1. Mn₃In₂F₈ (space group C2/m): r2SCAN+U+rVV10 V_zz(In) -6.88 ×10²¹ V/m², In quadrupolar asymmetry parameter η_Q 0.05, In NQCC (absolute value) 128 MHz, highest ν_NQR(In) 21.4 MHz
2. CaNi9Zn2 (space group P4/mbm): r2SCAN meta-GGA V_zz(Ca) -1.46 ×10²¹ V/m², Ca quadrupolar asymmetry parameter η_Q 0.00, Ca NQCC (absolute value) 1.44 MHz, highest ν_NQR(Ca) 0.309 MHz, V_zz(Zn) 1.16 ×10²¹ V/m², Zn quadrupolar asymmetry parameter η_Q 0.79
3. Ca₃TeO₄Br₂ (space group Amm2): r2SCAN meta-GGA V_zz(Te) -40.7 ×10²¹ V/m², Te quadrupolar asymmetry parameter η_Q 0.00, V_zz(O) 9.42 ×10²¹ V/m², O quadrupolar asymmetry parameter η_Q 0.42, O NQCC (absolute value) 5.83 MHz, highest ν_NQR(O) 1.69 MHz
4. RbAuSeS₂ (space group C2/c): r2SCAN+rVV10 V_zz(S) 21.1 ×10²¹ V/m², S quadrupolar asymmetry parameter η_Q 0.63, S NQCC (absolute value) 35.4 MHz, highest ν_NQR(S) 18.8 MHz
5. YAu2Zn4 (space group P42/mnm): r2SCAN meta-GGA V_zz(Y) 4.33 ×10²¹ V/m², Y quadrupolar asymmetry parameter η_Q 0.58, V_zz(Zn) 3.85 ×10²¹ V/m², Zn quadrupolar asymmetry parameter η_Q 0.18, Zn NQCC (absolute value) 11.4 MHz, highest ν_NQR(Zn) 3.39 MHz
6. CrSbO₄ (space group P2₁/c): r2SCAN+U V_zz(Cr) 1.59 ×10²¹ V/m², Cr quadrupolar asymmetry parameter η_Q 0.10, Cr NQCC (absolute value) 5.76 MHz, highest ν_NQR(Cr) 2.88 MHz, V_zz(Sb) -12.3 ×10²¹ V/m², Sb quadrupolar asymmetry parameter η_Q 0.18
7. Cs₃Na₂HgF₉ (space group P-3m1): r2SCAN meta-GGA V_zz(Na) 0.28 ×10²¹ V/m², Na quadrupolar asymmetry parameter η_Q 0.00, Na NQCC (absolute value) 0.700 MHz, highest ν_NQR(Na) 0.350 MHz
8. La₂Pd₃AuAs₄ (space group P-4m2): r2SCAN meta-GGA V_zz(La) -1.93 ×10²¹ V/m², La quadrupolar asymmetry parameter η_Q 0.48, La NQCC (absolute value) 9.63 MHz, highest ν_NQR(La) 2.02 MHz
9. TlY₂CuSe₄ (space group Cmcm): r2SCAN+rVV10 V_zz(Tl) 6.68 ×10²¹ V/m², Tl quadrupolar asymmetry parameter η_Q 0.21, V_zz(Y) 0.63 ×10²¹ V/m², Y quadrupolar asymmetry parameter η_Q 0.26, V_zz(Cu) 2.33 ×10²¹ V/m², Cu quadrupolar asymmetry parameter η_Q 0.94
10. Na6CdBr2Cl6 (space group Fm-3m): r2SCAN+rVV10 V_zz(Na) 0.26 ×10²¹ V/m², Na quadrupolar asymmetry parameter η_Q 0.80, Na NQCC (absolute value) 0.645 MHz, highest ν_NQR(Na) 0.355 MHz, V_zz(Cd) 0.00 ×10²¹ V/m², V_zz(Br) 0.00 ×10²¹ V/m²
11. BaSrNbWO₆ (space group F-43m): r2SCAN+U V_zz(W) -0.46 ×10²¹ V/m², W quadrupolar asymmetry parameter η_Q 0.00, V_zz(O) 2.60 ×10²¹ V/m², O quadrupolar asymmetry parameter η_Q 0.48, O NQCC (absolute value) 1.61 MHz, highest ν_NQR(O) 0.463 MHz
12. Hf2VFe5B2 (space group P4/mbm): r2SCAN meta-GGA V_zz(Hf) 15.1 ×10²¹ V/m², Hf quadrupolar asymmetry parameter η_Q 0.76, Hf NQCC (absolute value) 1232 MHz, highest ν_NQR(Hf) 248 MHz, V_zz(V) -0.57 ×10²¹ V/m², V quadrupolar asymmetry parameter η_Q 0.00
13. ScPd6Zn3 (space group P21/m): r2SCAN meta-GGA V_zz(Sc) 1.00 ×10²¹ V/m², Sc quadrupolar asymmetry parameter η_Q 0.47, Sc NQCC (absolute value) 5.32 MHz, highest ν_NQR(Sc) 1.11 MHz
14. BiU₂N₂ (space group I4/mmm): r2SCAN meta-GGA V_zz(Bi) -7.28 ×10²¹ V/m², Bi quadrupolar asymmetry parameter η_Q 0.90, Bi NQCC (absolute value) 74.3 MHz, highest ν_NQR(Bi) 11.5 MHz, V_zz(N) 0.34 ×10²¹ V/m², N quadrupolar asymmetry parameter η_Q 0.93
15. RbPbMnBr5 (space group C2/c): r2SCAN+U+rVV10 V_zz(Mn) -1.63 ×10²¹ V/m², Mn quadrupolar asymmetry parameter η_Q 0.77, Mn NQCC (absolute value) 13.0 MHz, highest ν_NQR(Mn) 3.57 MHz
16. Ba₂RuF₈ (space group C2/m): r2SCAN meta-GGA V_zz(Ba) 12.2 ×10²¹ V/m², Ba quadrupolar asymmetry parameter η_Q 0.28, Ba NQCC (absolute value) 69.6 MHz, highest ν_NQR(Ba) 35.3 MHz, V_zz(Ru) 16.4 ×10²¹ V/m², Ru quadrupolar asymmetry parameter η_Q 0.03
17. MgRhSn (space group P-62m): r2SCAN meta-GGA V_zz(Mg) -0.75 ×10²¹ V/m², Mg quadrupolar asymmetry parameter η_Q 0.31, Mg NQCC (absolute value) 3.60 MHz, highest ν_NQR(Mg) 1.06 MHz, V_zz(Sn) 13.1 ×10²¹ V/m², Sn quadrupolar asymmetry parameter η_Q 0.40
18. CsRbPb₂Bi₂ (space group Imm2): r2SCAN+rVV10 V_zz(Cs) -0.57 ×10²¹ V/m², Cs quadrupolar asymmetry parameter η_Q 0.85, Cs NQCC (absolute value) 0.047 MHz, highest ν_NQR(Cs) 0.009 MHz, V_zz(Rb) 0.182 ×10²¹ V/m², Rb quadrupolar asymmetry parameter η_Q 0.34
19. FrTl₄Cl₅ (space group Immm): r2SCAN+rVV10 V_zz(Fr) 18.6 ×10²¹ V/m², Fr quadrupolar asymmetry parameter η_Q 0.83
20. Rb₃TaTeSe₃ (space group R3m): r2SCAN+rVV10 V_zz(Rb) -4.65 ×10²¹ V/m², Rb quadrupolar asymmetry parameter η_Q 0.19, Rb NQCC (absolute value) 15.0 MHz, highest ν_NQR(Rb) 7.55 MHz, V_zz(Ta) 3.46 ×10²¹ V/m², Ta quadrupolar asymmetry parameter η_Q 0.00
21. shandite-type Ni₃Tl₂S₂: r2SCAN meta-GGA V_zz(Ni) 1.86 ×10²¹ V/m², Ni quadrupolar asymmetry parameter η_Q 0.02, Ni NQCC (absolute value) 7.30 MHz, highest ν_NQR(Ni) 3.65 MHz, V_zz(S) -2.63 ×10²¹ V/m², S quadrupolar asymmetry parameter η_Q 0.00
22. Pd₃SnTe (space group Pmc2₁): r2SCAN meta-GGA V_zz(Sn) 14.5 ×10²¹ V/m², Sn quadrupolar asymmetry parameter η_Q 0.32, V_zz(Te) -18.8 ×10²¹ V/m², Te quadrupolar asymmetry parameter η_Q 0.67
23. K2MnCl6 (space group Fm-3m): r2SCAN+U V_zz(K) 0.00 ×10²¹ V/m², V_zz(Mn) -0.011 ×10²¹ V/m², Mn quadrupolar asymmetry parameter η_Q 0.00, Mn NQCC (absolute value) 0.090 MHz, highest ν_NQR(Mn) 0.027 MHz, V_zz(Cl) 19.2 ×10²¹ V/m²
24. Y₆SbP₂Te₃ (space group C2/m): r2SCAN+rVV10 V_zz(Sb) 2.67 ×10²¹ V/m², Sb quadrupolar asymmetry parameter η_Q 0.80, Sb NQCC (absolute value) 35.0 MHz, highest ν_NQR(Sb) 9.57 MHz, V_zz(P) -0.64 ×10²¹ V/m², P quadrupolar asymmetry parameter η_Q 0.25